r²SCAN gives EuK2SiSe5 in P2_1/c a spin moment at the Eu site of 6.85 μB.